Formula & Space group & Method & Result \\
\hline
Rb$_2$Ba$_2$IrO$_6$ & C2/m & DFT-r2SCAN & site-averaged Ir spin moment (incl. induced contributions) 3 μB \\
LiVMoO$_4$Cl & P2$_1$/m & r²SCAN+U & site-averaged V spin moment (incl. induced contributions) 3 μB \\